{"compound": "In0.0625Al0.8125Ga0.125As0.9375Sb0.0625/GaAs heterostructure on a (001) In0.0625Al0.8125Ga0.125As0.9375Sb0.0625 substrate", "method": "HSE06 + spin-orbit coupling", "conduction band offset (GaAs relative to In0.0625Al0.8125Ga0.125As0.9375Sb0.0625) [eV]": -0.317, "valence band offset (In0.0625Al0.8125Ga0.125As0.9375Sb0.0625 relative to GaAs) [eV]": -0.412, "calculated Eg(In0.0625Al0.8125Ga0.125As0.9375Sb0.0625) [eV]": 1.86, "calculated Eg(GaAs) [eV]": 1.13}
{"compound": "ZnO/Zn0.875Mg0.125O heterostructure on a (10−10) GaN substrate", "method": "HSE06 + spin-orbit coupling", "conduction band offset (Zn0.875Mg0.125O relative to ZnO) [eV]": 0.166, "calculated Eg(ZnO) [eV]": 2.47, "calculated Eg(Mg0.125Zn0.875O) [eV]": 2.74}
{"compound": "In0.375Al0.0625Ga0.5625As0.3125P0.6875/AlP0.5625As0.4375 heterostructure on a (110) AlAs0.3125P0.6875 substrate", "method": "HSE06 + spin-orbit coupling", "conduction band offset (AlP0.5625As0.4375 relative to In0.375Al0.0625Ga0.5625As0.3125P0.6875) [eV]": -0.215, "valence band offset (In0.375Al0.0625Ga0.5625As0.3125P0.6875 relative to AlP0.5625As0.4375) [eV]": 0.644, "calculated Eg(In0.375Al0.0625Ga0.5625As0.3125P0.6875) [eV]": 1.59, "calculated Eg(AlAs0.4375P0.5625) [eV]": 2.02}
{"compound": "Ge/Mg0.375Cd0.625S heterostructure on a (110) ZnSe0.75Te0.25 substrate", "method": "HSE06 + spin-orbit coupling", "remark": "this method failed a lab check: barrier for electrons", "conduction band offset (Mg0.375Cd0.625S relative to Ge) [eV]": 0.0971}